DFT results

amorphous SiO$_2$ surface with an OH density of 4.1 nm⁻², reaction [C4H10O2Si]H* + HfCp(NMe2)3 → [C4H10O2Si]Hf(C5H5)(NMe2)2* + HNMe2 (HfCp(NMe2)3 = (cyclopentadienyl)tris(dimethylamido)hafnium) at a full inhibitor layer of butyltrihydroxysilane (bound by Si(nBu)(OH)3 + H* → SiC4H11O2* + H2O; 2.8 per nm²), 1.45 nm² surface unit cell, gas-phase pressure of 10 Pa | transition-state theory on ωB97M-V//r2SCAN+rVV10 (remark: not checked against measurements; from a constrained structure, not a true saddle; one patch of a glass that a learned potential made; the slab has a lower form; the true top may be higher; with estimated vibrations) | log10 of the net rate per site in s⁻¹ at 150 °C, for this reaction in the absence of competing ones: 0.0 | log10 of the net rate per site in s⁻¹ at 250 °C, for this reaction in the absence of competing ones: -0.9 | log10 of the net rate per site in s⁻¹ at 350 °C, for this reaction in the absence of competing ones: -1.6